film of face-centered cubic Au(110) on lorándite TlAsS2(10-1), fit 3 | r2SCAN+rVV10 (remark: this method failed a lab check: work of separation) | work of separation 0.698 J/m²
Pm-3m ScPt(110) on Cmcm SrSn(001), fit 3 | r2SCAN+rVV10 | work of separation 1.58 J/m² | shortest distance across 2.76 Å | contact potential 0.222 eV
film of orthorhombic CrB(010) on rhombohedral Sb(01-15), fit 3 | r2SCAN+rVV10 | work of separation 2.50 J/m² | shortest distance across 2.47 Å | contact potential 0.0823 eV
P63mc BeO(10-10) on I-4 BAsO4(100) | r2SCAN+rVV10 | work of separation 0.354 J/m² | shortest distance across 1.90 Å | interface dipole 1.09 eV
film of monoclinic Ni3Sn4(100) on orthorhombic Si2N2O(110) | r2SCAN+rVV10 (remark: this method failed a lab check: work of separation) | work of separation 1.69 J/m²
film of orthorhombic Bi2TeO5(100) on tetragonal BiOCl(001) | r2SCAN+rVV10 | work of separation 0.275 J/m² | shortest distance across 3.15 Å | interface dipole 0.108 eV
film of tetragonal Ni3P(110) on α-Al(100) | r2SCAN+rVV10 | work of separation 2.88 J/m² | shortest distance across 2.29 Å | contact potential 0.521 eV
Fd-3m TiW(110) [bcc (110)] on Pnma Ru2Si(001), fit 2 | r2SCAN+rVV10 | work of separation 4.80 J/m² | shortest distance across 2.40 Å | contact potential -0.0576 eV